DFT results

[transition-state theory on r2SCAN+rVV10] clean tungsten (110) surface, reaction MoOF4 → MoF4* + O* at a full inhibitor layer of aniline (bound by aniline → C6H6N* + ½ H2; 2.0 per nm²), less one molecule per cell,, A = 1.48 nm², P = 10 Pa (remark: not checked against measurements; with estimated vibrations): log10 A (s⁻¹), reaction from the adsorbed state, 400 °C = 13.2, decadic logarithm of the rate coefficient in s⁻¹ for reaction out of the adsorbed state at 400 °C = 13.0
[transition-state theory on r2SCAN+rVV10] OH-terminated amorphous SiO2 (4.1 OH nm⁻²), reaction O-[C3H9Si]* + HfCl4 → O-HfCl3* + [C3H9Si]Cl at a full inhibitor layer of (dimethylamino)trimethylsilane (bound by SiMe3(NMe2) + H* → SiC3H9* + C2H7N; 2.8 per nm²), less one molecule per cell,, A = 1.45 nm², P = 10 Pa (remark: not checked against measurements; one patch of a glass that a learned potential made; the slab has a lower form; with estimated vibrations): log10 A (s⁻¹), reaction from the adsorbed state, 250 °C = 13.1, decadic logarithm of the rate coefficient in s⁻¹ for reaction out of the adsorbed state at 250 °C = -2.3
[transition-state theory on r2SCAN+rVV10] clean ruthenium (0001) surface, reaction [C4H9S]* + Hf(OtBu)4 → OtBu* + [C4H9S]Hf(OtBu)3 (Hf(OtBu)4 = tetrakis(tert-butoxo)hafnium) at a full inhibitor layer of butanethiol (bound by BuSH → C4H9S* + ½ H2; 5.7 per nm²), less one molecule per cell,, A = 1.57 nm², P = 10 Pa (remark: not checked against measurements; a surface atom is drawn up, over an unknown barrier; an inhibitor lifts off the surface, over an unknown barrier; from a constrained structure, not a true saddle; with estimated vibrations): log10 A (s⁻¹), reaction from the adsorbed state, 250 °C = 11.8, decadic logarithm of the rate coefficient in s⁻¹ for reaction out of the adsorbed state at 250 °C = -48.0
[transition-state theory on r2SCAN+rVV10] amorphous Si3N4 with 4.3 NH2 and 4.3 NH per nm², reaction Mo(CO)6 → MoC6O6(NH2)* (in which the surface's Si-N bond parts, with what it took from the surface in brackets) at a full inhibitor layer of butyltrihydroxysilane (bound by Si(nBu)(OH)3 + NH2* → SiC4H11O3* + NH3; 3.4 per nm²), 1.16 nm² cell, gas at 10 Pa (remark: not checked against measurements; from a constrained structure, not a true saddle; its edge-sharing tetrahedra may be unusually reactive; one patch of a glass that a learned potential made; the slab has a lower form; with estimated vibrations): log10 A (s⁻¹), reaction from the adsorbed state, 250 °C = 12.2, decadic logarithm of the rate coefficient in s⁻¹ for reaction out of the adsorbed state at 250 °C = -28.5
[transition-state theory on r2SCAN+rVV10] bare TiN(100), reaction Ru(EtCp)(dmpd) → Ru(dmpd)* + EtCp* (Ru(EtCp)(dmpd) = (2,4-dimethylpentadienyl)(ethylcyclopentadienyl)ruthenium) at a full inhibitor layer of butylphosphonic acid (bound by BuPO3H2 → PC4H10O3* + ½ H2; 5.6 per nm²), 1.78 nm² cell, gas at 10 Pa (remark: not checked against measurements; a surface atom is drawn up, over an unknown barrier; from a constrained structure, not a true saddle; its electronic state is in doubt; with estimated vibrations): log10 A (s⁻¹), reaction from the adsorbed state, 250 °C = 13.9, decadic logarithm of the rate coefficient in s⁻¹ for reaction out of the adsorbed state at 250 °C = -93.3